## HfO2 (Pca21), Mg on Hf's site next to Ta on Hf's site, charge -2, spin 1/2, about C1 symmetry, nucleus: Ta with 7 O at 1.94 to 2.40 Å, part of the defect and with the most spin
HSE06 results
remark: the electron may be partly the host's own
net unpaired spin inside the atomic Voronoi polyhedron: 0.709 electrons
s-projected spin magnetization within the atom's PAW sphere: 0.099 electrons
atomic p spin population ρp (PAW sphere): 0.001 electrons
atomic d spin population ρd (PAW sphere): 0.699 electrons
atomic f spin population ρf (PAW sphere): 0.001 electrons

## monoclinic ZrO2 (P21/c), Cl on O's site next to interstitial H, charge -1, spin 1/2, on the O site with 3 Zr at a mean 2.09 Å, about C1 symmetry, nucleus: Zr with 6 O at 2.12 to 2.30 Å and 1 Cl at 2.47 Å, with the most spin
r²SCAN on HSE06 geometries results
net unpaired spin inside the atomic Voronoi polyhedron: 0.379 electrons